{"formula": "NH adsorbed on bare NiAl(110)", "case": "coverage 1.08 per nm², intact", "xc": "RPBE", "remark": "the same calculation in r2SCAN+rVV10 missed its lab check", "adsorption energy E_ads (negative = exothermic) [eV]": -4.29}